Simulation summary

PBE0-D3(BJ)//ωB97X-D3(BJ) run on gaseous BCl2(NC4H8), name: dichloro(pyrrolidino)borane (remark: not checked against measurements; the ion is at best metastable) finished: VDE (anion) = 0.79 eV
DD-r²SCAN run on A-La2O3, Ni incorporated on the La sublattice, μ_tot(q = -1) = 2 μB, μ_tot(q = -2) = 1 μB, q = -1 in a metastable atomic configuration (remark: it has rearranged away from the named sites) finished: (−1/−2) double acceptor level above the valence band = 4.04 eV, (−1/−2) double acceptor level below the conduction band = 2.00 eV